First-principles data

RPBE at r2SCAN's lattice gives a H interstitial neighboring interstitial O in monoclinic hafnium(IV) oxide in P2_1/c (q = -1, point group C1) a H-O bond distance at the defect site of 0.972 Å and a H···O distance from the defect H atom to the nearest acceptor it points toward of 1.94 Å.